Crystal & Space group & System & Method & Remark & Result \\
\hline
LiPd₂FeO₄ & C2/m & biaxially strained by +2% in the (010) plane & PBEsol & - & magnetic moment per atom 0.28 μB/atom \\
W₃MoSe₂Te₆ & Pm & - & r²SCAN & doubtful: it includes the strain energy of another functional's geometry & enthalpy of formation -0.26 eV atom⁻¹ \\